First-principles data

HSE06 gives Mo3WO12 (P4, No. 75) (remark: doubtful: the cell and its end members may not have kept one structure) a ΔE_mix vs. P4/ncc WO3 and P4/ncc MoO3 of 4.027 meV/atom.